First-principles data

According to LDA, Cu5ZnO8 [F-43m] has a density of states within about 0.4 eV of the Fermi level of 1.005 states/eV per atom and a largest spin moment on one atom of 0.004 μB. According to HSE06, La2BaSe3(10-10) surface [P-3m1] (11.3 Å thin film) has a density of states within about 0.2 eV of the Fermi level of 0.413 states/eV per atom. According to HSE06, Zn2Mg3Sr4 [C2/m] (remark: doubtful: it includes the strain energy of another functional's geometry) has a formation energy of -0.1 eV per atom. At the r2SCAN+D3(BJ)-ATM level, a Ti substitutional on Sb in a sheet of Cu2Sb2S5 (1-in-8 replacement) (remark: doubtful: the cells may differ in a second way, such as a distortion that only some of them made, so their differences needn't come from the stated change) shows a substitution energy of -3.9 eV. At the r²SCAN level, a film, in (11-20) orientation, of AlCu2Co (thickness of about 8 Å, with substitution of the outermost Al by Ti) (remark: doubtful) shows a work function of 3.6 eV. At the PBEsol level, an Ag substitutional on Si in L21 Co2MnSi (1-in-8 replacement) shows a density of states within about 0.4 eV of the Fermi level of 0.439 states/eV per atom, a spin polarisation near the Fermi level of 58.24 %, a net spin moment of the cell of 37.01 μB and a largest spin moment on one atom of 2.938 μB. At the AM05 level, a neutral missing Pb atom (site 2 of 2) in Pb2InLiO6 [R3] (30-atom supercell) shows a net spin moment of the cell of 4 μB and a largest spin moment on one atom of 0.780 μB. According to SCAN+rVV10, the (100) face of PbO2 (lead(IV) oxide) [Pnnm] (12.5 Å thin film) has a theoretical band gap of 0.4 eV. As measured, bulk PbO2 (β, P42/mnm) has an optical gap of 1.7 eV. According to PBEsol, TaBa2RbO5(010) surface [Immm] (12.9 Å thin film) has an electron affinity of 2.7 eV. At the r²SCAN level, AgHfSc(100) surface [Pnma] (9.5 Å thin film) shows a surface energy of 1.7 J/m². According to PBEsol+DMFT, a neutral native F interstitial in CrInScF6 [C2] (27-atom supercell) has a largest lasting moment of a d shell in the paramagnet of 3.933 μB and a largest instantaneous moment of a d shell of 3.961 μB. According to LDA, GaAl2B2N5 [Imm2] has a theoretical band gap of 2.8 eV. According to r2SCAN+D3(BJ), a neutral missing S atom (site 4 of 4) in VMo2WS8 [P-6m2] (pure-element reservoirs, 36-atom supercell) has a formation energy of 1.7 eV. According to HSE06, a film, in (110) orientation, of AuLa2Ge (film thickness ~10 Å, plane indexed on the ordered lattice, Y replacing the outermost La atoms) has a density of states within about 0.2 eV of the Fermi level of 0.674 states/eV per atom. According to r²SCAN, Ag2SrTe2(100) surface [I4/mmm] (8.4 Å thin film) has a surface energy of 0.6 J/m². At the optPBE-vdW level, Ni2CoMoSi5(010) surface [Imm2] (7.6 Å thin film) shows a work function of 4.7 eV. At the r²SCAN level, the (010) surface of AuZn5 [P21/m] (16.0 Å film) shows a surface energy of 1.1 J/m². According to PET-MAD-S 1.6 (machine-learned potential), Cu6Zn5Al [Cmmm] has a formation energy of -0.1 eV per atom. At the MACE-MPA-0 (machine-learned potential) level, a neutral missing Ga atom (next to 2 N) in AlGaNP [Cm] (pure-element reservoirs, 36-atom supercell) shows a formation energy of 1.9 eV. According to optB86b-vdW, the (10-11) surface of A-type Y2O3 [P-3m1] (22.1 Å film) has a theoretical band gap of 0.3 eV. When bulk Y2O3 (cubic, Ia-3) is measured, the band gap is 5.6 eV. At the HSE12s level, CuSe (copper monoselenide) [Cmcm] shows a density of states within about 0.4 eV of the Fermi level of 0.303 states/eV per atom. According to TASK, AlIn2As2Sb(010) surface [Cm] (8.6 Å thin film) has an electron affinity of 3.2 eV. At the PBEsol level, a film, in (010) orientation, of Li2FrAs (film thickness ~14 Å, plane indexed on the ordered lattice, Ag replacing the outermost Li atoms) shows an ionization energy of 3.1 eV. At the r²SCAN level, SnNiRhLaAs(101) surface [P4/nmm] (11.9 Å thin film) shows a density of states within about 0.2 eV of the Fermi level of 0.627 states/eV per atom. At the rVV10 level, a sheet of NiO2 [R-3m] (2 layers) shows an electron effective mass of 0.94 electron masses. At the HSE06 level, Fe4ScP2(001) surface [P4_2/mnm] (5.3 Å thin film) shows a density of states within about 0.2 eV of the Fermi level of 0.351 states/eV per atom, a spin polarisation near the Fermi level of -32.42 % and a largest spin moment on one atom of 2.959 μB. According to PBEsol, a N substitutional on O in NiTeO2 [R-3m] (1-in-16 replacement) (remark: doubtful) has a net spin moment of the cell of 2.086 μB. At the rSCAN level, Ni2B (dinickel boride) [I4/mmm] shows a density of states within about 0.4 eV of the Fermi level of 0.396 states/eV per atom. According to HSE06, a Cl substitutional on S (next to 2 Cd and 2 Mg) in Cd3Mg3S2Te4 [P1] (1-in-6 replacement) has a theoretical widest gap near the Fermi level of 1.658 eV and a theoretical gap between filled and empty levels of 0.000 eV. According to SCAN+rVV10, an In substitutional on Pd in PdSrP [P2_13] (1-in-8 replacement) (remark: doubtful: it includes the strain energy of another functional's geometry) has a substitution energy of 1.8 eV. According to HSE06, a Sb substitutional on Mn in G-phase Al12Mn (1-in-4 replacement) has a density of states within about 0.4 eV of the Fermi level of 0.325 states/eV per atom. At the r²SCAN level, the (100) surface of MgPt5Al2 [I4/mmm] (6.0 Å film) (remark: doubtful) shows a density of states within about 0.2 eV of the Fermi level of 0.531 states/eV per atom.